First-principles data

When Bi<sub>4</sub>Se<sub>3</sub>O<sub>4</sub> in Amm2, #38 is calculated with HLE16, the m<sub>e</sub>* is 0.56 m0.
When HgMn<sub>3</sub>S<sub>2</sub>Te<sub>2</sub> in R3m, #160 is calculated with r2SCAN (remark: not the ground state; without LO-TO splitting), the top zone-centre optical mode is 306 cm^-1.
We ran HSE06 on Rb₂AgIrCl₆ in I4/m (remark: doubtful) and found that its directionally averaged hole effective mass (harmonic mean) is 2.695 m0.
We ran HSE06 on ordered CuGaSe<sub>0.5</sub>Te<sub>1.5</sub> in C2, #5 ((001)-plane biaxial strain: -1.2%) and found that its longest Te bond length in the first coordination shell is 2.637 Å and its ε<sub>zz</sub> (z normal to the (001) plane) is 1.060 %.
When potassium hexafluororuthenate(V) (KRuF<sub>6</sub>) in R-3, #148 is calculated with AM05 (remark: doubtful: it relaxed to a cell whose proportions differ from the given one's by over 8%), the lowest Γ-point phonon frequency excluding acoustic modes (imaginary reported as negative) is 61.40 cm^-1.
When hexagonal La2O3 in P-3m1 (-1% uniaxial strain along [1-100]) is calculated with PBEsol, the strain energy E<sub>s</sub> is 0.485 meV atom⁻¹ and the applied uniaxial stress (σ > 0 for tension) is -0.978 GPa.
When Ga2InAsS3 in Cm is calculated with LDA, the calculated smallest direct gap is 0.521 eV.
When AlSnSe<sub>3</sub> in P-31m, #162 is calculated with r²SCAN+D3(BJ), the calculated E<sub>g</sub> is 0.67 eV.
When AgIrCuAl<sub>3</sub> in P2/m, #10 is calculated with PBEsol, the K<sub>0</sub> is 123 GPa.
We ran HSE06 on CoIn<sub>2</sub> in P4/mmm, #123 and found that its lowest Γ-point phonon frequency excluding acoustic modes (imaginary reported as negative) is 78.21 cm^-1.
When HfTeH<sub>2</sub> in R3m, #160 is calculated with PET-OMAD-S (machine-learned potential) (remark: without LO-TO splitting), the top zone-centre optical mode is 1337 cm^-1.
We ran r2SCAN on Ca<sub>6</sub>Se<sub>3</sub>Te<sub>2</sub>S in C2/m, #12 and found that its volume is 27.7 Å³ per atom.
When cubic perovskite silver tantalate is calculated with SOGGA, the calculated E<sub>g</sub> is 1.58 eV.
When TaTiSi<sub>2</sub> in Amm2, #38 (in the ZrTiSi<sub>2</sub> lattice) is calculated with r2SCAN, the DOS within ~0.2 eV of E<sub>F</sub> is 0.634 states/eV per atom, the ⟨v<sub>F</sub>⟩ is 3.782 10⁵ m/s, the ħω_p (directional average) is 4.324 eV and the mean ρ<sub>0</sub> × λ over crystal directions is 12.25 10⁻¹⁶ Ω m².
We ran GFN1-xTB (tight binding) on ordered Sn<sub>0.25</sub>Si<sub>0.75</sub> in P-6m2, #187 (-0.5% [0001] uniaxial strain) and found that its volume is 24.2 Å³ per atom.
When W<sub>2</sub>TaAl<sub>3</sub> in Cmmm, #65 is calculated with PBEsol, the DOS within ~0.2 eV of E<sub>F</sub> is 0.507 states/eV per atom, the polycrystalline shear modulus in the Voigt-Reuss-Hill approximation is 88.20 GPa, the polycrystalline Young's modulus (Hill) is 229.7 GPa, the ν (Hill average) is 0.302, the polycrystalline longitudinal sound velocity is 5.252 km/s and the shear sound speed (polycrystalline) is 2.798 km/s.
We ran r2SCAN on ordered AuIn<sub>0.5</sub>Ga<sub>0.5</sub>S<sub>2</sub> in I-4, #82 and found that its volume is 22.6 Å³ per atom.
When BaMg<sub>2</sub>O<sub>3</sub> in Immm, #71 ((100)-plane biaxial strain: -0.8%) is calculated with PBEsol (remark: without LO-TO splitting), the top zone-centre optical mode is 539 cm^-1.
We ran rMS-RPBEl on half-Heusler TiPtGe (+1% [111] uniaxial strain) and found that its strain energy E<sub>s</sub> is 1.147 meV atom⁻¹ and its applied uniaxial stress (σ > 0 for tension) is 2.266 GPa.
When Ti<sub>3</sub>Co in Immm, #71 is calculated with HSE06, the DOS within ~0.2 eV of E<sub>F</sub> is 0.777 states/eV per atom and the ⟨v<sub>F</sub>⟩ is 3.360 10⁵ m/s.
We ran optPBE-vdW on BaLa2Au in P4mm and found that its ΔH<sub>f</sub> is -0.38 eV atom⁻¹.
When orthorhombic silicon disulfide in Ibam, #72 (-1.5% [100] uniaxial strain) is calculated with rev-vdW-DF2, the lowest Γ-point phonon frequency excluding acoustic modes (imaginary reported as negative) is 86.95 cm^-1.
We ran optB88-vdW on HfZr2Cu in P4/mmm and found that its lowest Γ-point phonon frequency excluding acoustic modes (imaginary reported as negative) is 93.94 cm^-1.
We ran r2SCAN on ordered Si<sub>0.5</sub>Ge<sub>0.5</sub> in P3m1, #156 ((0001)-plane biaxial strain: +1.5%) and found that its strain energy E<sub>s</sub> is 6.152 meV atom⁻¹ and its half-trace of the in-plane stress tensor (compression negative) is 2.998 GPa.
When GaAl3Sb3As in Pmm2 (+1.5% biaxial strain in the (100) plane) is calculated with PBE0-1/3, the volume is 27.9 Å³ per atom.
When ordered ZnS<sub>0.25</sub>Se<sub>0.5</sub>Te<sub>0.25</sub> in P-4m2, #115 is calculated with PET-MAD-S 1.6 (machine-learned potential), the ΔH<sub>f</sub> is -0.81 eV atom⁻¹.
When InAu<sub>2</sub>Bi in Pm, #6 (at 2 GPa) is calculated with r2SCAN, the DOS within ~0.2 eV of E<sub>F</sub> is 0.375 states/eV per atom and the ⟨v<sub>F</sub>⟩ is 9.779 10⁵ m/s.
We ran optB86b-vdW on Ag<sub>2</sub>Au<sub>3</sub>Zn in P4/mmm, #123 and found that its DOS within ~0.2 eV of E<sub>F</sub> is 0.281 states/eV per atom.
When In<sub>2</sub>NP in P3m1, #156 ((0001)-plane biaxial strain: +1.5%) is calculated with HSE06, the calculated E<sub>g</sub> is 0.00 eV.
When Ag2CO3 (P21/m) is measured, the band gap is 2.5 eV (monoclinic). We ran HSE06 on monoclinic silver carbonate and found that its calculated E<sub>g</sub> is 2.05 eV.
Experiment gives unstrained PbTe (Fm-3m) an electronic permittivity of 31.8 and a refractive index of 5.7 (infrared). When rock-salt lead telluride (+2.25% [110] uniaxial strain) is calculated with PBEsol (remark: doubtful), the ε<sub>∞</sub> (isotropic average) is 29.95 and the zero-frequency electronic refractive index (directional average) is 5.472.
When BaCa<sub>2</sub>As<sub>2</sub> in P-3m1, #164 is calculated with PBEsol, the lowest Γ-point phonon frequency excluding acoustic modes (imaginary reported as negative) is 76.25 cm^-1, the ε<sub>∞</sub> (isotropic average) is 7.576 and the zero-frequency electronic refractive index (directional average) is 2.752.